Simulation summary

Within DFT-r2SCAN, Mg1 Mn4 Pd15 (P4/mmm) is found to have a mean Mg Bader volume of 5.4 Å^3, a mean Mn Bader volume of 10.8 Å^3 and a mean Pd Bader volume of 16.6 Å^3.
Au1 Ga3 Mg1 (P21/m) was studied in DFT-r2SCAN, where its mean Mg Bader volume equals 6.7 Å^3, its mean Au Bader volume equals 28.4 Å^3 and its mean Ga Bader volume equals 18.2 Å^3.
Fe2 Sc8 Zn1 (Imm2) was studied in DFT-r2SCAN, where its mean Sc Bader volume equals 14.5 Å^3, its mean Fe Bader volume equals 37.6 Å^3 and its mean Zn Bader volume equals 35.0 Å^3.
Within DFT-r2SCAN, Ge1 Na2 S4 Th1 (P2/m) is found to have a mean Na Bader volume of 9.5 Å^3, a mean Th Bader volume of 20.8 Å^3, a mean Ge Bader volume of 17.7 Å^3 and a mean S Bader volume of 32.3 Å^3.
Au10 Bi1 Zn2 (Fmmm) was studied in DFT-r2SCAN, where its mean Au Bader volume equals 19.4 Å^3, its mean Zn Bader volume equals 11.2 Å^3 and its mean Bi Bader volume equals 23.9 Å^3.
Within DFT-r2SCAN, Sr4N2Se (Cmcm) is found to have a mean Sr Bader volume of 20.4 Å^3, a mean N Bader volume of 24.1 Å^3 and a mean Se Bader volume of 39.0 Å^3.
Within r2SCAN+rVV10, Ag2 Bi1 Br8 Cs3 (P-3m1) is found to have a mean Cs Bader volume of 41.7 Å^3, a mean Ag Bader volume of 25.9 Å^3, a mean Bi Bader volume of 21.6 Å^3 and a mean Br Bader volume of 41.9 Å^3.
Within DFT-r2SCAN, Be1 Cd1 S2 (Pmc21) is found to have a mean Cd Bader volume of 19.3 Å^3, a mean Be Bader volume of 2.1 Å^3 and a mean S Bader volume of 27.8 Å^3.
Ca3 Mg1 (Pm-3m) was studied in DFT-r2SCAN, where its mean Ca Bader volume equals 22.2 Å^3 and its mean Mg Bader volume equals 65.8 Å^3.
Ta2 V1 (Cmcm) was studied in DFT-r2SCAN, where its mean Ta Bader volume equals 18.7 Å^3 and its mean V Bader volume equals 12.8 Å^3.
Ag2 Cu1 Zr1 (Pmm2) was studied in DFT-r2SCAN, where its mean Zr Bader volume equals 15.9 Å^3, its mean Cu Bader volume equals 15.4 Å^3 and its mean Ag Bader volume equals 18.8 Å^3.
Within DFT-r2SCAN, Hf1 Pd5 Pt6 (P2/m) is found to have a mean Hf Bader volume of 11.3 Å^3, a mean Pd Bader volume of 14.4 Å^3 and a mean Pt Bader volume of 17.0 Å^3.
Al1 B2 Mn1 V1 (Amm2) was studied in DFT-r2SCAN, where its mean V Bader volume equals 9.8 Å^3, its mean Mn Bader volume equals 11.2 Å^3, its mean Al Bader volume equals 8.9 Å^3 and its mean B Bader volume equals 10.0 Å^3.
Within r2SCAN+U, Mg3 Mn4 O7 (Immm) is found to have a mean Mg Bader volume of 4.7 Å^3, a mean Mn Bader volume of 9.3 Å^3 and a mean O Bader volume of 13.3 Å^3.
Within r2SCAN+rVV10, Al1 Ga7 Sb8 (F-43m) is found to have a mean Ga Bader volume of 20.6 Å^3, a mean Al Bader volume of 10.0 Å^3 and a mean Sb Bader volume of 37.8 Å^3.
Within r2SCAN+U, Na2 Ni7 O14 (P-1) is found to have a mean Na Bader volume of 9.4 Å^3, a mean Ni Bader volume of 6.9 Å^3 and a mean O Bader volume of 13.4 Å^3.